Calculations on orthorhombic ordered In0.25Ga0.75N (Pmc2_1, No. 26) with hybrid DFT (HSE06) yield an absolute Raman efficiency of the dominant line above 50 cm⁻¹ at the HSE06 level of 33.5 10⁻⁹ per cm and steradian, a HSE06 Raman efficiency summed over all non-longitudinal modes above 50 cm⁻¹ of 287.7 10⁻⁹ per cm and steradian, a HSE06 area fraction of the strongest peak in the Raman spectrum of 12 % and a HSE06 maximum zone-center phonon frequency without the non-analytical term correction of 707 cm^-1.